Crystal  Symmetry  Method  Result
GaCa3Na3P4  No. 186  r2SCAN shifted to the HSE06 gap  refractive index extrapolated to infinite wavelength 2.63; high-frequency dielectric constant 6.91; refractive index at 589 nm 2.94; birefringence in the long-wavelength limit 0.038; birefringence value (Δn) at λ = 589 nm 0.039; photon energy at which the direct absorption coefficient reaches 1 μm⁻¹ 1.81 eV
LiAlC2N4  No. 60  r2SCAN shifted to the HSE06 gap  refractive index extrapolated to infinite wavelength 1.94; high-frequency dielectric constant 3.75; refractive index at 589 nm 1.97; birefringence in the long-wavelength limit 0.715; birefringence value (Δn) at λ = 589 nm 0.769; Abbe number 36
Sr5RaO6  No. 12  r2SCAN shifted to the HSE06 gap  refractive index extrapolated to infinite wavelength 1.86; high-frequency dielectric constant 3.44; refractive index at 589 nm 1.89; birefringence in the long-wavelength limit 0.002; birefringence value (Δn) at λ = 589 nm 0.002; Abbe number 35
CoZnCuF6  No. 15  r2SCAN+U shifted to the HSE06 gap  refractive index extrapolated to infinite wavelength 1.57; high-frequency dielectric constant 2.47; refractive index at 589 nm 1.59; birefringence in the long-wavelength limit 0.039; birefringence value (Δn) at λ = 589 nm 0.043; Abbe number 32